With DFT-HSE06, we obtain for SnSeO5 (C2/c) (P = 3 GPa) an absorption edge at α = 10 μm⁻¹ of 5.330 eV, an optical reflectivity at a wavelength of 589 nm of 8.416 %, an index of refraction at 589 nm of 1.817, an Im(ñ) at 589 nm of 0.000, an index of refraction at 193 nm of 2.002 and an Im(ñ) at 193 nm of 0.423.
Calculations on C2N2Se3 (Pnma) (P = 2 GPa) with DFT (LDA) yield a calculated band gap of 1.42 eV.
Calculations on In3Ga2P2Sb3 (C2) with DFT-r2SCAN yield an average volume per atom of 28.6 Å³ per atom.
With TM, we obtain for LaPtAsO (P4/nmm) (remark: doubtful: it includes the strain energy of another functional's geometry) a heat of formation of -1.92 eV atom⁻¹.
Calculations on V2Pd3Au3 (Fmmm) with optB88-vdW (remark: doubtful: it includes the strain energy of another functional's geometry) yield a heat of formation of -0.08 eV atom⁻¹.
Calculations on C2H2N2O (Pnma) with HSE06+BSE yield a binding energy E_bind of the lowest momentum-direct exciton of 3.343 eV and a first bright exciton energy E_X of 3.820 eV.
Calculations on CaWMnP2 (I-4m2) (-1% strain applied along the [100] axis) with DFT-PBEsol yield an average volume per atom of 16.1 Å³ per atom.
Calculations on Rh5Ag3 (Pmm2) with revTPSS (remark: doubtful: it includes the strain energy of another functional's geometry) yield a heat of formation of 0.29 eV atom⁻¹.